DFT results

## MnN3U2 in Immm
r2SCAN meta-GGA results
mean atomic volume: 12.9 A^3/atom

## Ge6SbSc2Te12Y in C2/m, (010) slab
r2SCAN+rVV10 results
E_surf: 0.43 J/m2

## B3CsMg4N6 in P-1
r2SCAN meta-GGA results
bulk modulus B: 55 GPa

## Nb3O19P3Ti2 in P2/c
HSE06 hybrid DFT results
calculated minimum vertical gap between the valence and conduction bands: 3.93 eV

## scandium niobate in C2/m
DFT (PBEsol) results
ρ: 4.12 g/cm³
energy above the lowest-energy combination of other phases: 13 meV/atom

## Se2SnY3 in P-3m1
r2SCAN meta-GGA results
net magnetization: 0.00 μB/atom

## AlIrO4 in Cmmm
r2SCAN meta-GGA results
net magnetization: 0.00 μB/atom

## Na2Pd2Sb in Cmce
r2SCAN+rVV10 results
elastic shear modulus: 20 GPa
tensile modulus: 53 GPa